Simulation summary

Calculations on Y$_{2}$In in P6$_{3}$/mmc, #194 with r²SCAN+rVV10 yield a crystallographic density D$_{x}$ of 5.77 g/cm^3, a formation energy with respect to competing phases of -6 meV per atom, an atomisation energy per atom of 4.28 eV atom⁻¹ and a N(E$_{F}$) of 0.59 per eV per atom.

Calculations on Ca3Ni4As4 in Immm with r2SCAN yield a crystallographic density D$_{x}$ of 5.59 g/cm^3, a formation energy with respect to competing phases of 2 meV per atom, an atomisation energy per atom of 4.13 eV atom⁻¹ and a N(E$_{F}$) of 0.53 per eV per atom.

Calculations on La$_{2}$Zn$_{15}$Al$_{2}$ in R$\bar{3}$m, #166 with r2SCAN yield a crystallographic density D$_{x}$ of 6.99 g/cm^3, a formation energy with respect to competing phases of 14 meV per atom, an atomisation energy per atom of 2.25 eV atom⁻¹ and a N(E$_{F}$) of 0.20 per eV per atom.

Calculations on MgPd$_{2}$Sn$_{2}$ in P$\bar{3}$m1, #164 with r2SCAN yield a crystallographic density D$_{x}$ of 8.00 g/cm^3, a formation energy with respect to competing phases of 10 meV per atom, an atomisation energy per atom of 3.83 eV atom⁻¹ and a N(E$_{F}$) of 0.19 per eV per atom.

With r2SCAN, we obtain for ScHfSb in I4/mmm, #139 a crystallographic density D$_{x}$ of 8.42 g/cm^3, a formation energy with respect to competing phases of 33 meV per atom, an atomisation energy per atom of 5.05 eV atom⁻¹ and a N(E$_{F}$) of 0.92 per eV per atom.

Calculations on YGeTe$_{3}$ in R$\bar{3}$, #148 with r²SCAN+rVV10 yield a crystallographic density D$_{x}$ of 5.38 g/cm^3, a formation energy with respect to competing phases of 2 meV per atom and an atomisation energy per atom of 4.06 eV atom⁻¹.

With r2SCAN, we obtain for HfTe4 in P21/m a crystallographic density D$_{x}$ of 6.44 g/cm^3, a formation energy with respect to competing phases of 27 meV per atom and an atomisation energy per atom of 3.67 eV atom⁻¹.

Calculations on Ti$_{5}$O$_{2}$ in C2/m, #12 with r²SCAN+rVV10 yield a crystallographic density D$_{x}$ of 5.02 g/cm^3, a formation energy with respect to competing phases of 18 meV per atom, an atomisation energy per atom of 6.07 eV atom⁻¹ and a N(E$_{F}$) of 0.47 per eV per atom.

Calculations on Sc$_{2}$BiSe in P$\bar{6}$m2, #187 with r²SCAN+rVV10 yield a crystallographic density D$_{x}$ of 6.58 g/cm^3, a formation energy with respect to competing phases of 66 meV per atom, an atomisation energy per atom of 4.72 eV atom⁻¹ and a N(E$_{F}$) of 0.49 per eV per atom.

With r2SCAN, we obtain for YVFe11 in Imm2 a crystallographic density D$_{x}$ of 7.24 g/cm^3, a formation energy with respect to competing phases of 27 meV per atom, an atomisation energy per atom of 4.65 eV atom⁻¹ and a N(E$_{F}$) of 0.43 per eV per atom.

Experiment gives HfC (Fm-3m) a density of 12.6 g/cm³ (theoretical density). Calculations on rock salt HfC with r2SCAN yield a crystallographic density D$_{x}$ of 12.66 g/cm^3, a formation energy with respect to competing phases of -80 meV per atom and a N(E$_{F}$) of 0.11 per eV per atom.

Experimentally, InP (F-43m) has a density of 4.787 g/cm³ (300 K). Experimentally, InP (zincblende, F-43m) has a cohesive energy of 3.36 eV per atom. With r2SCAN, we obtain for wurtzite InP a crystallographic density D$_{x}$ of 4.70 g/cm^3, a formation energy with respect to competing phases of -277 meV per atom and an atomisation energy per atom of 3.27 eV atom⁻¹.

Calculations on Ba$_{2}$As in I4/mmm, #139 with r²SCAN+rVV10 yield a crystallographic density D$_{x}$ of 5.23 g/cm^3, a formation energy with respect to competing phases of 65 meV per atom and a N(E$_{F}$) of 0.488 per eV per atom.

Calculations on Er$_{4}$Ni$_{3}$Ir in Pmm2, #25 with r2SCAN yield a crystallographic density D$_{x}$ of 11.03 g/cm^3, a formation energy with respect to competing phases of 29 meV per atom and a N(E$_{F}$) of 0.62 per eV per atom.

Calculations on murdochite-type Ni$_{6}$MnO$_{8}$ in Fm$\bar{3}$m, #225 with r²SCAN+U yield a crystallographic density D$_{x}$ of 6.14 g/cm^3 and a formation energy with respect to competing phases of 1 meV per atom.

With r2SCAN, we obtain for tetragonal double perovskite Ba$_{2}$HoTaO$_{6}$ a crystallographic density D$_{x}$ of 7.93 g/cm^3 and a formation energy with respect to competing phases of -90 meV per atom.

With r²SCAN+rVV10, we obtain for ZrMnAl in Amm2, #38 a crystallographic density D$_{x}$ of 5.60 g/cm^3, a formation energy with respect to competing phases of 30 meV per atom, an atomisation energy per atom of 4.81 eV atom⁻¹ and a N(E$_{F}$) of 0.56 per eV per atom.

With r2SCAN, we obtain for GeNbO$_{4}$ in I4$_{1}$/amd, #141 a crystallographic density D$_{x}$ of 5.53 g/cm^3, a formation energy with respect to competing phases of 216 meV per atom and an atomisation energy per atom of 5.76 eV atom⁻¹.

With r2SCAN, we obtain for AgZn$_{2}$InTe$_{4}$ in I$\bar{4}$2m, #121 a crystallographic density D$_{x}$ of 5.74 g/cm^3, a formation energy with respect to competing phases of 10 meV per atom and an atomisation energy per atom of 2.62 eV atom⁻¹.

Calculations on LiPrAs in P4/nmm, #129 with r2SCAN yield a crystallographic density D$_{x}$ of 5.72 g/cm^3, a formation energy with respect to competing phases of 1 meV per atom and a N(E$_{F}$) of 0.37 per eV per atom.

Calculations on Y3CuAl3Si2 in P-62m with r2SCAN yield a crystallographic density D$_{x}$ of 4.51 g/cm^3, a formation energy with respect to competing phases of 4 meV per atom, an atomisation energy per atom of 4.73 eV atom⁻¹ and a N(E$_{F}$) of 0.38 per eV per atom.

Calculations on Ag$_{2}$Ga$_{2}$SeS$_{3}$ in C2, #5 with r2SCAN yield a crystallographic density D$_{x}$ of 4.94 g/cm^3, a formation energy with respect to competing phases of 3 meV per atom and an atomisation energy per atom of 3.45 eV atom⁻¹.

Calculations on La$_{2}$Sc$_{2}$O in P4/mmm, #123 with r2SCAN yield a crystallographic density D$_{x}$ of 5.27 g/cm^3, a formation energy with respect to competing phases of 3 meV per atom, an atomisation energy per atom of 5.03 eV atom⁻¹ and a N(E$_{F}$) of 0.65 per eV per atom.

Calculations on W$_{3}$TeO$_{12}$ in P1, #1 with r2SCAN yield a crystallographic density D$_{x}$ of 7.16 g/cm^3, a formation energy with respect to competing phases of 15 meV per atom and an atomisation energy per atom of 5.72 eV atom⁻¹.

With r2SCAN, we obtain for Sc$_{3}$SnC in Pm$\bar{3}$m, #221 a crystallographic density D$_{x}$ of 4.77 g/cm^3, a formation energy with respect to competing phases of -123 meV per atom, an atomisation energy per atom of 5.47 eV atom⁻¹ and a N(E$_{F}$) of 0.51 per eV per atom.

In experiments on TiB2 (P6/mmm), the density is 4.5 g/cm³ (hexagonal, hP3) and the cohesive energy is 445 kcal/mol (derived from the formation enthalpy). With r2SCAN, we obtain for AlB2-type TiB$_{2}$ a crystallographic density D$_{x}$ of 4.52 g/cm^3, a formation energy with respect to competing phases of -259 meV per atom, an atomisation energy per atom of 6.79 eV atom⁻¹ and a N(E$_{F}$) of 0.12 per eV per atom.

Experimentally, Zn2P2S6 (C2/m) has a density of 3.24 g/cm³ (monoclinic, calculated from lattice parameters, X-ray). Calculations on Zn$_{2}$P$_{2}$S$_{6}$ in C2/m, #12 with r²SCAN+rVV10 yield a crystallographic density D$_{x}$ of 3.23 g/cm^3, a formation energy with respect to competing phases of -3 meV per atom and an atomisation energy per atom of 3.42 eV atom⁻¹.

With r2SCAN, we obtain for Zr$_{3}$N$_{2}$ in R$\bar{3}$c, #167 a crystallographic density D$_{x}$ of 6.93 g/cm^3, a formation energy with respect to competing phases of 31 meV per atom, an atomisation energy per atom of 6.90 eV atom⁻¹ and a N(E$_{F}$) of 0.38 per eV per atom.

With r2SCAN, we obtain for SrMnAsF in P4/nmm a crystallographic density D$_{x}$ of 5.06 g/cm^3, a formation energy with respect to competing phases of -45 meV per atom and an atomisation energy per atom of 4.42 eV atom⁻¹.

With r²SCAN+U, we obtain for NaV(HPO$_{4}$)(PO$_{4}$) in Pc, #7 a crystallographic density D$_{x}$ of 3.13 g/cm^3 and a formation energy with respect to competing phases of 62 meV per atom.

When Y5Ge3 (P63/mcm) is measured, the density is 5.4 g/cm³ (hexagonal). Calculations on Y$_{5}$Ge$_{3}$ in P6$_{3}$/mcm, #193 with r2SCAN yield a crystallographic density D$_{x}$ of 5.46 g/cm^3, a formation energy with respect to competing phases of -41 meV per atom, an atomisation energy per atom of 4.97 eV atom⁻¹ and a N(E$_{F}$) of 0.48 per eV per atom.

Calculations on Bi$_{2}$Sn$_{3}$Te$_{6}$ in R$\bar{3}$m, #166 with r²SCAN+U yield a crystallographic density D$_{x}$ of 6.79 g/cm^3 and a formation energy with respect to competing phases of 3 meV per atom.